{"compound": "orthorhombic Ca₃Ga₂Ge₃", "space_group": "Pnma, orthorhombic", "method": "r²SCAN", "computed bandgap [eV]": 0.00}
{"compound": "triclinic Cd₁₅GeMg₈S₂₄", "space_group": "P1, triclinic", "method": "r²SCANh", "computed bandgap [eV]": 1.87}
{"compound": "Ti4TaN4", "space_group": "I4/m", "method": "r²SCAN+rVV10", "computed bandgap [eV]": 0.00}
{"compound": "HgGa2O4", "space_group": "Fd-3m", "method": "HSE", "computed bandgap [eV]": 2.18}
{"compound": "orthorhombic Se₃TaTl", "space_group": "Pnma, orthorhombic", "method": "r²SCAN+rVV10", "computed bandgap [eV]": 0.36}
{"compound": "D019 Mg₀.₂₅Cd₀.₇₅", "space_group": "P6₃/mmc, hexagonal", "method": "r²SCAN", "computed bandgap [eV]": 0.00, "experiment": "band gap 0 eV (DO_19, a metal, no gap)"}
{"compound": "tetragonal Bi₂K₂SSc₂", "space_group": "I4/mmm, tetragonal", "method": "r²SCAN+rVV10", "computed bandgap [eV]": 0.00}
{"compound": "trigonal strontium zinc niobate", "space_group": "P3̄m1, trigonal", "method": "DD-RSH-CAM with spin-orbit coupling", "computed bandgap [eV]": 5.47}
{"compound": "Zn2MnTa2O8", "space_group": "C2/c", "method": "HSE", "computed bandgap [eV]": 4.07}
{"compound": "monoclinic CdO₃Zn₂", "space_group": "Cc, monoclinic", "method": "DD-r²SCANH with spin-orbit coupling", "computed bandgap [eV]": 2.04}
{"compound": "triclinic Mg₃AuAl₄(HPO₄)₄(PO₄)₄·8H₂O", "space_group": "P1, triclinic", "method": "HSE", "computed bandgap [eV]": 2.78}
{"compound": "cubic Ba₄Nb₆O₁₉", "space_group": "I23, cubic", "method": "HSE", "computed bandgap [eV]": 2.54}
{"compound": "rhombohedral Mg₂MnO₆W", "space_group": "R3, rhombohedral", "method": "HSE", "computed bandgap [eV]": 3.07}
{"compound": "monoclinic O₈Ta₂VZn₂", "space_group": "C2/c, monoclinic", "method": "HSE", "computed bandgap [eV]": 2.10}
{"compound": "NaBiO2", "space_group": "C2/c", "method": "HSE", "computed bandgap [eV]": 1.88}
{"compound": "tetragonal GeNi₅Se₂", "space_group": "I4/mmm, tetragonal", "method": "r²SCAN", "computed bandgap [eV]": 0.00}